Simulation summary

r2SCAN+SOC gives Ca replacing Sr in orthorhombic Sr-Au-Ag compound SrAuAg (space group Pnma, #62) (1/8 substitution) (remark: doubtful: it includes the strain energy of another functional's geometry) a substitution energy E_sub of 0.1 eV.

hybrid DFT (HSE06) gives S replacing As (site 2 of 3) in monoclinic As3In5PSb (space group C2, #5) (1/9 substitution) (remark: doubtful: it includes the strain energy of another functional's geometry) a substitution energy E_sub of 0.4 eV.

DFT (r2SCAN) gives Fe replacing Al (site 1 of 2) in monoclinic indium aluminum arsenide (In2AlAs3) (space group Pm, #6) (1/4 substitution) a substitution energy E_sub of 2.0 eV.

SOGGA11 predicts that Zr replacing Ca in orthorhombic Ca-Ag-In compound CaAg2In2 (space group Fmmm, #69) (1/6 substitution) (remark: doubtful: it includes the strain energy of another functional's geometry) has a substitution energy E_sub of 1.7 eV.